CH<sub>3</sub>CHCHC adsorbed on the Al/Ru-terminated RuAl(110) surface by RPBE//rev-vdW-DF2 (remark: the same calculation in rev-vdW-DF2 missed its lab check) → formation energy referenced to gas-phase CH<sub>4</sub> and H<sub>2</sub> 4.40 eV
a-InGaZnO (In:Ga:Zn = 3:1:1), O atom (bonded to 2 In and 1 Ga; 2.79 Å from the defect) at an O vacancy (charge 0; the missing O was bonded to 3 In and 1 Zn; nearest metals In at 1.8 Å, In at 2.1 Å, Zn at 2.4 Å, In at 2.4 Å and Ga at 2.9 Å) by DFT-r2SCAN (remark: such values missed their lab check; a learned potential made the glass) → C_Q(¹⁷O) 6.16 MHz, electric field gradient asymmetry parameter 0.26
amorphous InGaZnO<sub>4</sub> quenched at 270 K/ps, O atom (bonded to 2 In and 2 Zn; 3.89 Å from the defect) at two interstitial H from a split H2 (charge 0; as one H on metal and a hydroxyl; the metals nearest to either H are Zn at 1.7 Å, In at 2.1 Å, Zn at 2.5 Å, Zn at 2.5 Å and In at 2.7 Å) by LAK on r²SCAN geometries (remark: such values missed their lab check; a learned potential made the glass) → C_Q(¹⁷O) 3.74 MHz
HfSiO4 [I41/amd], La on Hf's site next to P on Si's site, charge +1, spin 1/2, about C2v symmetry, nucleus: Hf with 8 O at 2.08 to 2.34 Å, 2.15 Å from the atom with the most spin, mean of 2 alike by DD-PBE0 on HSE06 geometries → atomic spin population (Voronoi partitioning) -0.010 electrons
amorphous In-Zn mixed oxide with a molar In-to-Zn ratio of 1:1, O atom (bonded to 4 In; 3.36 Å from the defect) at an O vacancy holding two H (charge +2; as one H on metal and a hydroxyl; the missing O was bonded to 2 In and 2 Zn; nearest metals Zn at 1.9 Å, In at 2.1 Å, Zn at 2.6 Å, In at 3.0 Å and In at 3.6 Å) by LAK on r²SCAN geometries (remark: such values missed their lab check; a learned potential made the glass) → C_Q(¹⁷O) -2.22 MHz
bare AlN(10-10), ordered monolayer of the thiol C2H6S (R-SH → RS* + H*, R = ethyl, H* on a surface anion), 4.32 molecules per nm², 2 per cell by r²SCAN+rVV10 on rev-vdW-DF2 geometries (remark: not checked against measurements) → grafting energy per molecule from the vapour onto the ungrafted surface (favourable when negative) -3.24 eV
4H-carborundum, As<sub>Si</sub>–Sc<sub>Si</sub> pair, 4H polytype, charge +1, spin 1/2, on the hexagonal site of Si and the quasi-cubic site of Si, about Cs symmetry, nucleus: As with 4 C at 1.88 to 1.94 Å, part of the defect, 5.11 Å from the atom with the most spin by DFT-HSE06 (remark: the isotropic part lacks core polarization; in a test radical the isotropic part was over 25% off the all-electron value) → ⁷⁵As principal hyperfine coupling constant of smallest magnitude 0.43 MHz, ⁷⁵As principal hyperfine coupling constant of intermediate magnitude 0.43 MHz, ⁷⁵As principal hyperfine coupling constant of largest magnitude 0.97 MHz
the reaction NH3* → NH2* + H* on Ru/Si-terminated CsCl-type RuSi(110) precovered with 6.2 N per nm², 0.97 nm² cell by RPBE//rev-vdW-DF2 (remark: the surface itself rearranges) → activation energy from the adsorbed reactant 1.44 eV, coverage-induced shift of the transition-state energy from its clean-surface value, both relative to the gas phase -0.31 eV
reaction HfH(NH2)CpCl* → Hf(NH2)CpCl* + H* on Hf/N-terminated HfN(100) by rev-vdW-DF2 (remark: this method puts whole depositions too far uphill) → reaction energy E<sub>rxn</sub>, non-interacting separate adsorbates 0.77 eV
pristine cobalt (0001) substrate, Cl atom (in ClGa; bonded to Ga) of reacted GaCl3 (split into ClGa (on Co) and 2 × Cl (on Co)), coverage 1.19 per nm² by r²SCAN ΔSCF on r²SCAN+rVV10 geometries (remark: its lab check passed, but had no case like this; other products may be lower; a charge-transfer final state, so the main line may lie higher) → E<sub>B</sub>(Cl 2p3/2) (E<sub>F</sub> = 0, calibrated to one experimental line) 198.47 eV
a-InGaZnO (In:Ga:Zn = 2:1:3), In atom (neighbours O at 2.06, 2.09, 2.12, 2.19 and 2.44 Å; nearest metal Ga at 3.40 Å; 2.34 Å from the defect) at an O vacancy (charge +2; the missing O was bonded to 2 In and 2 Zn; nearest metals In at 2.3 Å, In at 2.6 Å, Zn at 2.7 Å, Zn at 3.0 Å and Zn at 3.1 Å) by r²SCAN ΔSCF (remark: not checked against measurements; a learned potential made the glass; without the cell's charged background, about 0.2 eV higher per unit of positive charge) → E<sub>B</sub>(In 3d) − ⟨E<sub>B</sub>(In 3d, defect-free film)⟩ 0.29 eV
reactant complex (RC) for the ligand-exchange reaction SnH<sub>2</sub>Cl<sub>2</sub> + BH<sub>3</sub> → SnH<sub>3</sub>Cl + BH<sub>2</sub>Cl in the gas phase, singlet by ωB97X-D3(BJ) → entropy minus the summed entropies of the isolated reactants, all at 1 bar and 298 K -125.8 J/(mol K), additional inter-reactant Sn–B bond distance 2.34 Å, MBO of the extra Sn–B bond between the two reactants 0.40, additional inter-reactant H–B bond distance 1.29 Å, MBO of the extra H–B bond between the two reactants 0.56, overall charge on the first reactant's atoms by Hirshfeld (stockholder) partitioning 0.19 e